{"formula": "HfRh2Cu", "sg": "P4/mmm", "case": "neutral O interstitial, 32-atom cell, from the pure elements", "xc": "r2SCAN", "defect formation energy [eV]": -1.07}
{"formula": "cubic barium disilicide", "case": "neutral barium self-interstitial (Ba(i)), Si-rich limit, 24-atom supercell", "xc": "LAK", "remark": "doubtful: it includes the strain energy of another functional's geometry", "defect formation energy [eV]": 5.34}
{"formula": "CoNi3Si8", "sg": "Fmmm", "case": "neutral antisite silicon on the nickel sublattice (SiNi) (site 1 of 2), vs. pure elements, 24 atoms/cell", "xc": "LAK", "remark": "doubtful: it includes the strain energy of another functional's geometry", "defect formation energy [eV]": 3.95}
{"formula": "antarcticite (CaH12O6Cl2)", "case": "neutral hydrogen self-interstitial (H(i)), vs. pure elements, 42 atoms/cell", "xc": "optB86b-vdW", "remark": "doubtful: it includes the strain energy of another functional's geometry", "defect formation energy [eV]": 3.65}
{"formula": "cubic potassium bismuthate", "sg": "Pn-3", "case": "neutral oxygen vacancy (VO) (2-fold site), vs. pure elements, 60 atoms/cell", "xc": "PBEsol", "defect formation energy [eV]": 1.65}
{"formula": "Y4Ir4Ga", "sg": "C2/m", "case": "neutral iridium vacancy (VIr) (10-fold site), vs. pure elements, 27 atoms/cell", "xc": "HSE06", "remark": "doubtful: it includes the strain energy of another functional's geometry", "defect formation energy [eV]": 1.74}
{"formula": "Mg3CuAl3Ge2", "sg": "P31m", "case": "neutral Mg interstitial, 27-atom cell, from the pure elements", "xc": "PBEsol+D3(BJ)", "remark": "doubtful: it includes the strain energy of another functional's geometry", "defect formation energy [eV]": 2.08}
{"formula": "In3Al3As4Sb2", "sg": "Cm", "case": "neutral arsenic vacancy (VAs) (site 4 of 4), vs. pure elements, 36 atoms/cell", "xc": "MACE-MPA-0 (machine-learned potential)", "defect formation energy [eV]": 2.12}
{"formula": "manganese(II) tungstate", "sg": "Cmcm", "case": "neutral oxygen self-interstitial (O(i)), vs. pure elements, 36 atoms/cell", "xc": "PBEsol", "remark": "not the ground state", "defect formation energy [eV]": -1.57}
{"formula": "Nb6Mn3O11", "sg": "P-3m1", "case": "neutral manganese vacancy (VMn) (6-fold site), vs. pure elements, 40 atoms/cell", "xc": "PBEsol", "remark": "not the ground state", "defect formation energy [eV]": -0.40}
{"formula": "CdZn2S2Te", "sg": "P3m1", "case": "neutral zinc vacancy (VZn) (next to 3 S and 1 Te), vs. pure elements, 24 atoms/cell", "xc": "r2SCAN+D3(BJ)", "remark": "doubtful", "defect formation energy [eV]": 2.97}
{"formula": "Ti2PdIn", "sg": "P4/mmm", "case": "neutral C interstitial, 32-atom cell, from the pure elements", "xc": "PBEsol", "defect formation energy [eV]": -0.88}